DFT results

the reaction CCHCHCHCHO* → CCHCHCHCO* + H* on Rh(211) by r2SCAN+rVV10//rev-vdW-DF2 (remark: not checked against measurements; the slab's lower magnetic state isn't used) => energy of reaction with all species adsorbed separately -0.31 eV
Nb(110) with 4.9 Cl per nm² on its terrace, etch step *NbOCl + *Cl → NbOCl2(g) (the Nb is an adatom, and takes Cl from the terrace), 1.23 nm² cell by rev-vdW-DF2//r2SCAN+rVV10 (remark: not checked against measurements) => reaction energy to the adsorbed products, before desorption 0.43 eV, reaction energy to the adsorbed product in its lowest form found 0.24 eV
CH3CH2CH2CH2(ads) → CH3CH2CH2CH(ads) + H(ads) on Al-terminated θ-phase CuAl2(001) by RPBE//rev-vdW-DF2 (remark: not checked against measurements) => energy of reaction with all species adsorbed separately 0.10 eV
the reaction AlH2(Me-amd)* → AlH(Me-amd)* + H* on Ir(111), Me-amd: N,N'-dimethylacetamidinate by RPBE//rev-vdW-DF2 (remark: this method puts whole depositions too far uphill; a bond is so stretched that an adsorbate may be little more than its pieces) => energy of reaction with all species adsorbed separately 0.02 eV
reaction TaH2Cp2* → TaH2(Cp)* + (Cp)* on Si-terminated TaSi2(10-12) by r2SCAN+rVV10//rev-vdW-DF2 (remark: this method puts whole depositions too far uphill; the surface itself rearranges) => energy of reaction with all species adsorbed separately -0.87 eV
acac_ad + CH3OH_ad → Hacac_ad + CH3O_ad on the (10-15) surface of Ru, Hacac: acetylacetone (enol), acac: acetylacetonate by optB88-vdW//rev-vdW-DF2 (remark: not checked against measurements) => energy of reaction with all species adsorbed separately -0.21 eV
dissociation step *CH3CO → *CH3 + *CO on the (110) facet of Mo by RPBE//rev-vdW-DF2 (remark: not checked against measurements) => energy of reaction with all species adsorbed separately -0.04 eV
bare Si(100), with buckled dimers (p(2×2)), reaction InMe3 → InMe2* + Me* (dissociative adsorption), 1.18 nm² cell by r2SCAN+rVV10 (remark: not checked against measurements) => ΔE_rxn (separated reactants → product) -3.14 eV, reaction energy (from the separated reactants to the product, at the best site found) -3.35 eV
elementary step CH3CH2CH2CH2* → CH3CH2CH2CH* + H* at the Co/Si-terminated (100) surface of CoSi by optB88-vdW//rev-vdW-DF2 (remark: not checked against measurements) => energy of reaction with all species adsorbed separately 0.50 eV
CCCHCCHO + O → CCCHCCO + OH reaction with all species adsorbed on Cu(111) by r2SCAN+rVV10//rev-vdW-DF2 (remark: not checked against measurements) => energy of reaction with all species adsorbed separately 0.05 eV
amorphous Ta2O5 film surface with an areal OH density of 4.7/nm², reaction C4H12NSi* + H2O → C4H13NOSi + H* at a full inhibitor layer of bis(dimethylamino)dimethylsilane (bound by SiMe2(NMe2)2 + H* → SiC4H12N* + C2H7N; 3.1 per nm²), 1.27 nm² periodic slab model by HSE06-D3(BJ)//r2SCAN+rVV10 (remark: r2SCAN+rVV10 missed its lab check on layers' densities and losses; one patch of a glass that a learned potential made; the slab has a lower form) => ΔE, separated reactants → adsorbed products -0.37 eV, overall energy change of reaction from isolated reactants to isolated products 0.76 eV, reaction energy for desorption of the gaseous product 1.12 eV
MoOI3* → MoI3* + O* on the Si-terminated tetragonal MoSi2(112) surface by RPBE//rev-vdW-DF2 (remark: this method puts whole depositions too far uphill) => energy of reaction with all species adsorbed separately -0.94 eV